Task: estimate the PET-MAD-S 1.6+D3(BJ) (machine-learned potential) result for GeSSe in P3m1.
Answer: elastic stiffness c44 8.65 GPa

Task: estimate the SevenNet-l3i5 (machine-learned potential) result for MgO2Sr in R-3m, rhombohedral.
Answer: elastic stiffness c44 59.15 GPa, Hill-averaged Poisson ratio 0.283, longitudinal sound speed in the polycrystalline material 5.778 km s⁻¹, isotropic aggregate VS 3.177 km s⁻¹ and elastic Debye temperature θD 443.2 K

Task: estimate the MS2 result for cubic RbPbI3 in Pm-3m.
Answer: elastic stiffness c44 3.50 GPa, Hill-averaged Poisson ratio 0.309, longitudinal sound speed in the polycrystalline material 2.437 km s⁻¹, isotropic aggregate VS 1.281 km s⁻¹ and elastic Debye temperature θD 115.9 K

Task: estimate the MACE-MPA-0 (machine-learned potential) result for Mn2SeTe in P3m1, trigonal (remark: not the ground state).
Answer: elastic stiffness c44 11.16 GPa

Q: What does SevenNet-l3i5 (machine-learned potential) give for LiBSe2 in P3m1?
A: The elastic stiffness c44 is 9.11 GPa, the Hill-averaged Poisson ratio is 0.377, the longitudinal sound speed in the polycrystalline material is 4.053 km s⁻¹, the isotropic aggregate VS is 1.802 km s⁻¹ and the elastic Debye temperature θD is 230.2 K.

Q: What does MACE-MPA-0 (machine-learned potential) give for BCZr2 in P4/mmm, tetragonal?
A: The elastic stiffness c44 is 118.2 GPa, the Hill-averaged Poisson ratio is 0.243, the longitudinal sound speed in the polycrystalline material is 7.892 km s⁻¹, the isotropic aggregate VS is 4.598 km s⁻¹ and the elastic Debye temperature θD is 629.4 K.

Q: What does PET-OMat-S (machine-learned potential) give for Mn2Co4TlGa in R-3m?
A: The elastic stiffness c44 is 66.57 GPa.

Task: estimate the PET-MAD-S 1.6 (machine-learned potential) result for YGaN2 in P4/mmm.
Answer: elastic stiffness c44 113.7 GPa

Task: estimate the PET-OMAD-S (machine-learned potential) result for AsSiW in P4/nmm, tetragonal.
Answer: elastic stiffness c44 102.1 GPa, Hill-averaged Poisson ratio 0.315, longitudinal sound speed in the polycrystalline material 5.150 km s⁻¹, isotropic aggregate VS 2.678 km s⁻¹ and elastic Debye temperature θD 360.8 K

Q: What does MACE-MPA-0 (machine-learned potential) give for O6Pb2SnTi in P4mm, tetragonal?
A: The elastic stiffness c44 is 17.84 GPa, the Hill-averaged Poisson ratio is 0.318, the longitudinal sound speed in the polycrystalline material is 3.936 km s⁻¹, the isotropic aggregate VS is 2.033 km s⁻¹ and the elastic Debye temperature θD is 276.0 K.

Task: estimate the PET-OMAD-S (machine-learned potential) result for As3Ga2In in P3m1, trigonal.
Answer: elastic stiffness c44 26.54 GPa, Hill-averaged Poisson ratio 0.280, Vickers hardness (empirical model) 4.608 GPa, longitudinal sound speed in the polycrystalline material 4.301 km s⁻¹, isotropic aggregate VS 2.378 km s⁻¹ and elastic Debye temperature θD 271.4 K

Q: What does PBE+D3(BJ) give for Hf3S4Se2 in P-3m1, trigonal?
A: The elastic stiffness c44 is 12.41 GPa and the Hill-averaged Poisson ratio is 0.209.